First-principles data

crystal & case & method & remark & energy change from the isolated neutral dangling bond and gaseous HCl to the final state [eV] \\
\hline
a Si dangling bond (backed by three C) near the interface of Al2O3 on 4H-SiC(0001) & 0.8 Å into the 4H-SiC from interface 1, the Si face, (0001), of 4H-SiC against Al2O3, total charge 0, reaction: Si• + HCl → Si-Cl + H & r²SCAN+rVV10 & one path at one site in one model; the path dips below its end; not checked against measurements & -0.17 \\